First-principles data

crystal; system; functional; remark; BE(Hf 4f7/2) relative to E_vac of the surface prior to adsorption (single-line experimental calibration) [eV]
surface-hydroxylated m-HfO2(-111) (2.3 OH_t and 2.3 OH_br per nm²); "surface Hf atom (bonded to 6 O, and to Cl of the adsorbate; 1.9 Å below the adsorbate-free surface's top heavy atom; one of 2 alike) beside the adsorbed product of the step O-MoCl4* + H2O → O-MoCl3(OH)* + HCl (earlier: MoCl5 binds at O-H and loses Cl as HCl), coverage 0.76 per nm²"; HSE06 ΔSCF on r²SCAN+rVV10 geometries; "its lab check passed, but had no case like this; its calibration, in a metal, may not carry over; the product may have lower forms; less sure for a transition metal in a compound"; 21.44